Calculated properties

- Cr1 Fe1 Ga1 Mn1 (space group F-43m), cadmium substitutional on manganese (Cd_Mn), sublattice concentration 1/8: PBEsol substitution energy 2.4 eV
- ScTlIn2Cl6 (space group R3), Zn substituting for Tl, 1 in 4: HSE06 calculated widest gap near the Fermi level 1.981 eV, calculated gap between filled and empty levels 1.334 eV, net spin moment of the cell 1 μB, largest spin moment on one atom 0.202 μB
- MgSc2N (space group P63/mmc), (10-10) surface, 8.3 Å film: PBEsol surface energy 1.5 J/m²
- Na2IrF6 (space group P-31m), neutral F vacancy, 27-atom cell: r2SCAN net spin moment of the cell 2 μB, largest spin moment on one atom 0.552 μB
- Ni1 O2 S1 Sr1 (space group Cmcm): PBEsol+DMFT largest lasting moment of a d shell in the paramagnet 0.000 μB, largest instantaneous moment of a d shell 1.161 μB
- HfZrS2Te2 (space group Cm), sheet, 1 layer: r2SCAN+D3(BJ) formation energy -1.4 eV per atom
- Mo1 S7 Se1 Ta3 (space group R3m), neutral tantalum vacancy (V_Ta) (site 3 of 3), 36 atoms per supercell, pure elements as reference: MACE-MPA-0 (machine-learned potential) (remark: doubtful: it includes the strain energy of another functional's geometry) formation energy 5.1 eV
- Mg2Ni3As (space group R-3m): HSE06 density of states within about 0.4 eV of the Fermi level 0.370 states/eV per atom